DFT results

[RPBE on r2SCAN geometries] ruthenium monosilicide (Pm-3m, cubic), dissolved La, chemical potentials bounded by the elemental phases or spontaneous vacancy formation, competing compounds not considered (remark: the same calculation in r2SCAN missed its lab check): equilibrium Ea for Si-vacancy-assisted diffusion from the ground-state site, Ru-rich = 1.29 eV, equilibrium activation energy Q for diffusion via Si vacancies in the Si-rich limit, measured from its lowest-energy site = 1.76 eV
[PBEsol on r2SCAN geometries] MoSi2 (I4/mmm), dissolved Be, rich limits set by the pure elements or spontaneous vacancies, ignoring other compounds (remark: the same calculation in r2SCAN missed its lab check; may not be converged with the cell's size; this route is in doubt): equilibrium Ea for Si-vacancy-assisted diffusion from the ground-state site, Mo-rich = 2.71 eV, equilibrium activation energy Q for diffusion via Si vacancies in the Si-rich limit, measured from its lowest-energy site = 3.62 eV
[optB86b-vdW on r2SCAN geometries] zirconium disilicide (Cmcm, orthorhombic), dissolved Li, chemical potentials bounded by the elemental phases or spontaneous vacancy formation, competing compounds not considered (remark: the same calculation in r2SCAN missed its lab check): equilibrium Ea for Si-vacancy-assisted diffusion from the ground-state site, Zr-rich = 1.25 eV, equilibrium activation energy Q for diffusion via Si vacancies in the Si-rich limit, measured from its lowest-energy site = 2.30 eV
[RPBE on r2SCAN geometries] titanium monosilicide (Pnma, orthorhombic), dissolved Ag, chemical potentials bounded by the elemental phases or spontaneous vacancy formation, competing compounds not considered (remark: the same calculation in r2SCAN missed its lab check; this route is in doubt): equilibrium Ea for Si-vacancy-assisted diffusion from the ground-state site, Ti-rich = 3.82 eV, equilibrium activation energy Q for diffusion via Si vacancies in the Si-rich limit, measured from its lowest-energy site = 5.92 eV